First-principles data

PBEsol gives Fe3Al (space group I4/mmm, #139) (ε_biax = -2% in the (001) plane) a volume of 11.3 Å^3/atom.
SevenNet-l3i5 (machine-learned potential) gives Li2ScAlO4 (space group R-3m, #166) (remark: without LO-TO splitting) a highest Γ-point phonon frequency of 956 1/cm.
PBEsol gives Nb6CuAsP (space group P-6) (-1.2% biaxial strain in the (0001) plane) a N(E) within ~0.2 eV of EF of 0.842 states/eV per atom, a strain energy Es of 3.485 meV/atom and a mean biaxial stress (tension positive) of -3.064 GPa.
HSE06+D3 gives Ge2S3H2 (space group R-3, #148) (ε_biax = -1.5% in the (0001) plane) a lattice strain Δd/d0 of the (0001) planes of 1.174 %.
rSCAN predicts that UFe3B2 (space group P6/mmm, #191) (ε_biax = +4.5% in the (0001) plane) has a N(E) within ~0.2 eV of EF of 0.742 states/eV per atom, a strain energy Es of 68.40 meV/atom and a mean biaxial stress (tension positive) of 21.36 GPa.
r2SCAN gives NbW8 (space group I4/mmm, #139) (ε_biax = -3% in the (001) plane) a cell length a of 9.270 angstrom, a lattice parameter c of 3.262 angstrom, a density of 18.52 g/cm^3, a mean nearest-neighbour distance of 2.711 angstrom, a smallest first-neighbour distance of tungsten of 2.696 angstrom and a longest W–X distance (X = first-shell neighbor) of 2.742 angstrom.
PBEsol gives Be2Zn3S3Te2 (space group R3m) (+3.6% shear strain between [0001] and [1-100]) a conduction-band effective mass of 0.20 m_e.
r2SCAN predicts that B5Al3PSb7 (space group Pmm2, #25) has a cell length a of 3.871 angstrom, a unit cell dimension b of 7.810 angstrom, a lattice parameter c of 11.21 angstrom, a density of 4.989 g/cm^3, a mean nearest-neighbour distance of 2.309 angstrom and a smallest first-neighbour distance of phosphorus of 2.034 angstrom.